{"formula": "gaseous Al(MeCp)", "case": "10 Pa in N2 carrier gas at 100 Pa", "xc": "unimolecular rate theory on ωB97M-V//PBE0-D3(BJ)", "remark": "this method missed its lab check on main-group rates", "log10 of an upper bound on the total one-step unimolecular decomposition rate in s⁻¹ at 100 °C": -37.3, "log10 of an upper bound on the total one-step unimolecular decomposition rate in s⁻¹ at 200 °C": -25.7, "log10 of an upper bound on the total one-step unimolecular decomposition rate in s⁻¹ at 300 °C": -18.2, "log10 of an upper bound on the total one-step unimolecular decomposition rate in s⁻¹ at 400 °C": -12.9, "T at which k_uni,max = 0.01 s⁻¹ (upper bound, all one-step unimolecular decomposition channels) [°C]": 780}
{"formula": "gas-phase dissociative electron attachment e⁻ + Ir(C5Me5) → Ir + C5Me5⁻", "xc": "PBE0-D3(BJ)//ωB97X-D3(BJ)", "remark": "not checked against measurements; includes a large, rough spin-orbit shift; a ground state's spin is unsure", "0 K thermochemical limit for the reaction [eV]": 1.81}
{"formula": "hydroxylated m-HfO2(-111) with terminal and bridging OH coverages of 2.3 and 2.3 nm⁻²", "case": "C atom (bonded to 4 F) of intact adsorbed CF4, adsorption density 0.76 nm⁻²", "xc": "r2SCAN ΔSCF on r2SCAN+rVV10 geometries", "remark": "its lab check passed, but had no case like this; less sure, as electrons probably drifted into a level that the hole pulls down", "binding energy E_b of the carbon 1s level with respect to the vacuum level of the surface without adsorbates (calibrated to one measured line) [eV]": 300.96}
{"formula": "methylated amorphous SiO2 with 2.8 Si-CH3/nm² and 1.4 OH/nm² (model of SiOCH)", "case": "reaction Ru(chd)(CO)3 → Ru(chd)(CO)2* + CO (Ru(chd)(CO)3 = tricarbonyl(1,3-cyclohexadiene)ruthenium) at a full inhibitor layer of acetic acid (bound by AcOH + OH* → C2H3O2* + H2O; 0.7 per nm²), A = 1.45 nm² per cell", "xc": "ωB97M-V//r2SCAN+rVV10", "remark": "not checked against measurements; one patch of a glass that a learned potential made; the slab may have a lower form", "energy change of reaction from isolated reactants to adsorbed products [eV]": 0.38, "reaction energy from the separated reactants to the separated products [eV]": 0.62}
{"formula": "H_i point defect near the interface of a-Al2O3 on a-In3GaZn2O8", "case": "on the a-Al2O3 side, 3.2 Å from interface 1, bonds: 1 O at charge +1, 3 Al at charge -1", "xc": "HSE06 hybrid DFT", "remark": "one site in one model", "M_tot (spin) for charge state -1 [Bohr magnetons]": 0.00, "distance from the H atom to its nearest bonded neighbor, Al, in the -1 charge state [Å]": 1.81, "intrinsic atomic orbital charge, H atom, q = -1 [e]": -0.29}
{"formula": "nitrogen substituting for oxygen in amorphous indium gallium zinc oxide (In:Ga:Zn = 3:2:1)", "case": "at an O site with original In–O bond lengths of 2.08, 2.13 and 2.27 Å, E_F at the CBM, referenced to ½N2 and ½O2", "xc": "HSE06 hybrid DFT", "remark": "a learned potential made the glass; not checked against measurements, and a related check on crystals missed; a single hole may be bound too weakly; one site in one model", "energy of formation for charge state 0 [eV]": 4.58}
{"formula": "HfGeTe", "sg": "No. 129", "case": "crystal structure from r2SCAN", "xc": "r2SCAN + Boltzmann transport with a constant relaxation time", "remark": "this method missed its lab check on Hall coefficients for a constant mean free path; so anisotropic that a polycrystal's value can lie far from the mean", "ordinary R_H at 295 K (H ∥ a, low-field limit, negative if electron-like) [×10⁻¹⁰ m³/C]": -1.76, "ordinary Hall resistivity per unit field ρ_H/B at 295 K for weak B along c (negative for electron-like conduction) [×10⁻¹⁰ m³/C]": 1.71, "direction-averaged ordinary low-field Hall coefficient R_H at 295 K (negative for electrons) [×10⁻¹⁰ m³/C]": -0.603}
{"formula": "gas-phase reaction Al(CH3)Br2 → AlBr + CH3Br", "xc": "ωB97M-V//PBE0-D3(BJ)", "remark": "this method missed its lab check on main-group barriers; the program warned about an electronic state", "activation enthalpy of an individual reaction step at 298 K [kJ/mol]": 415.1}